Computed values

We ran r2SCAN+D4 on manganese tetraboride (MnB₄) (P2₁/c, #14) and found that its elastic constant C33 is 547 GPa, its elastic constant C44 is 261 GPa and its elastic constant C66 is 250 GPa.